Simulation summary

formula; symmetry; case; functional; remark; result
antiparallel bilayer of GaS on H-MoTe2 in AbA CbbC stacking; -; sites lettered from the bottom, anions in capitals, strained to a common lattice; optB86b-vdW; "not checked against measurements; sensitive to the choice of valence shells"; "energy relative to AbA BaaB stacking 12.37 meV per unit cell; perpendicular distance between facing atomic planes of neighbouring layers 3.349 angstrom"
ordered Hf0.5Zr0.5O2; P2_1, no. 4; point defect N_O, an ordered alloy, on the 2a site with 2 Zr + 1 Hf + 1 O neighbours at a mean 2.21 Å; hybrid DFT (HSE06); "the host's gap may be too narrow; not checked against measurements"; "trap level E_t − E_v (4+/3+) 0.95 eV; trap depth E_c − E_t (4+/3+) 4.79 eV; trap level E_t − E_v (0/−) 2.20 eV; trap depth E_c − E_t (0/−) 3.55 eV"
Σ5 (210)[001] symmetric tilt grain boundary in bcc Ta; -; -; RPBE; "the same calculation in r2SCAN missed its lab check; may depend on the cell's size"; grain boundary energy per unit area 1.314 J m-2
the gas-phase reaction InEt3 → InHEt2 + C2H4; -; -; PBE0-D3(BJ); not checked against measurements; "H_TS − H_reactants at 298 K, single step 137.7 kJ/mol; ΔS‡ (298 K, 1 bar), one step -26 J/(mol K)"
OH-terminated α-cristobalite SiO2(101) bearing 4.9 single Si–OH groups per square nanometer; -; "C atom (in C5H9N2, which has no bond to the surface; bonded to 3 H and N; one of 2 alike) of reacted 1,3-dimethylimidazol-2-ylidene (turned into C5H9N2 (with H from the slab, with no bond to the surface)), coverage 0.61 per nm²"; r2SCAN+rVV10; other products may be lower; "C–H bond length 1.09 angstrom; C–N bond length 1.46 angstrom; vertical distance above the highest heavy atom of the adsorbate-free surface 1.3 angstrom"
α-Al2O3; -; point defect Ge_Al, charge -3, Ge relaxed off the site, no free-carrier scattering, 1e20 defects/cm³; r2SCAN + T-matrix and Boltzmann transport; "this method missed its lab check on dopants that give free carriers; the defect's scattering is probably a little low; may not be converged in the phonon mesh"; "in-plane (⊥ c) lattice thermal conductivity at room temperature 22.6 W/mK; κ_L ∥ c at room temperature 22.3 W/mK"
the aqueous equilibrium [As(OH)3] + C2H2O4 ⇌ [As(C2O4)(OH)] + 2 H2O; -; ligand, in any protonation state: oxalate; ωB97M-V/C-PCM//B3LYP-D4 with no outer waters; not checked against measurements, and ωB97M-V/SMD's mean absolute error on binding constants is 8.1 log units; logarithmic equilibrium constant log K at 25 °C -2.6
lanthanum ruthenium germanide (LaRuGe3); I4mm, no. 107; r2SCAN structure; LAK + Boltzmann transport with a constant mean free path; the same calculation in r2SCAN missed its lab check; "effective carrier density derived from the magnitude of the averaged Hall coefficient at 295 K 12.0 ×10²² cm⁻³; Hall mobility at 295 K divided by the mean free path in nm 0.286 cm2/V·s"